[r²SCAN+rVV10] C17H16N2O [P1]: zz component of the O electric-field-gradient tensor in its principal axis system = -16.5 ×10²¹ V/m², EFG asymmetry parameter η at the O site = 0.90, abs(CQ) for O = 10.2 MHz, highest ν_NQR(O) = 2.75 MHz